First-principles data

Formula, Case, Method, Remark, "Passivation reaction energy (negative if exothermic) exchanging atoms with double hcp La, hcp Hf and hcp Zr (Fermi level at mid-gap of orthorhombic Hf0.5Zr0.5O2) [eV]"
an O vacancy with 2 La in place of Hf and Zr beside it near the interface of orthorhombic Hf0.5Zr0.5O2(100) on amorphous SiO2, 0.3 Å into the orthorhombic Hf0.5Zr0.5O2 from interface 1, HISS, one site in one model; a hybrid's energy for a metal is a doubtful reference; not checked against measurements, 1.97